Computed values

Q: What does r2SCAN give for Ag₂NbTa₃W₂ (No. 25) (under 3 GPa)?
A: The cell parameter a is 3.278 Å, the lattice constant b is 6.555 Å, the lattice parameter c is 6.350 Å, the calculated density is 14.84 g/cc and the mean nearest-neighbour distance is 2.777 Å.